Calculated properties

compound & symmetry & method & shear modulus G [GPa] & Young's modulus E [GPa] \\
\hline
Nb3Rh & Pm-3n & r2SCAN & 94 & 247 \\
orthorhombic Hf₂RbSe₆ & Immm & r2SCAN+rVV10 & 29 & 74 \\
CaRhBi2 & P4/nmm & PBEsol & 24 & 63 \\
tetragonal GaHg₂AgSe₄ & I4̄2m & r2SCAN & 15 & 42 \\
orthorhombic Fe₄O₅ & Cmcm & r2SCAN+U & 65 & 176 \\
hexagonal Al₃FeSc₃Ge₂ & P6̄2m & r2SCAN & 84 & 198 \\
trigonal Ti₆ON₂ & P3̄1m & r2SCAN & 103 & 263 \\
TiNbSbO6 & P-1 & r2SCAN & 63 & 159 \\
Zr5CrSb2 & I4/mcm & r2SCAN & 56 & 144 \\
Heusler AlNi₂Sc & - & PBEsol & 66 & 171 \\
tetragonal Sn₂Ru & I4/mcm & PBEsol & 70 & 180 \\
triclinic ordered Hf₀.₈₇₅Ti₀.₁₂₅O₂ & P1 & r2SCAN & 102 & 252 \\
triclinic Al₂MgSi₂O₈ & P1̄ & r2SCAN+rVV10 & 49 & 127 \\
stannite ZnCu₂GeTe₄ & - & PBEsol & 24 & 64 \\
tetragonal gallium orthotantalate & I4₁md & r2SCAN+U & 109 & 283 \\
arsenopyrite-type RuSbTe & - & r2SCAN & 78 & 191 \\